Computed values

AlEt3 adsorbed on bare β-Ga2O3(010), molecular adsorbate, areal density 0.73 nm⁻²
functional: r²SCAN+rVV10
remark: partly dissociated, with a bond stretched by over 18%; the surface is metastable, as it has a lower form; at best metastable, as a reacted form is lower in r2SCAN+rVV10
shortest C_ads–Ga_surf bond distance: 2.06 angstrom
shortest Al_ads–O_surf bond distance: 1.79 angstrom
largest change in Al-C bond length on adsorption: 0.480 angstrom
largest change in C-H bond length on adsorption: 0.027 angstrom

monoclinic HfO$_2$, Hf self-interstitial, charge +1, spin 1/2, about C1 symmetry, nucleus: Hf with 7 O at 2.11 to 2.26 Å and 1 Hf at 2.72 Å, 2.72 Å from the atom with the most spin
functional: PBEsol on HSE06 geometries
remark: hardly checked against measurements for such a metal; the orbital term is left out, and may be large; the isotropic part lacks core polarization
Hf-177 isotropic HFCC: 65.8 MHz
axial part (A∥ − A$_{iso}$)/2 of the ¹⁷⁷Hf hyperfine tensor: 11.2 MHz